DFT results

formula; symmetry; case; method; α at 248 nm based on the HSE06 electronic structure [per μm]; ε∞ (HSE06-IPA)
stannite Cu2CdSiTe4; -; wavelength: 248; HSE06 with independent particles; 100.16; 8.65
Ga2Se5; I4/m; wavelength: 248; HSE06 with independent particles; 75.19; 8.96
rhombohedral ordered PbTe0.5S0.5; R-3m, No. 166; wavelength: 248; HSE06 with independent particles; 131.30; 15.34
CuAu-ordered Ga0.5Al0.5As; P-4m2, No. 115; wavelength: 248; HSE06 with independent particles; 155.81; 8.81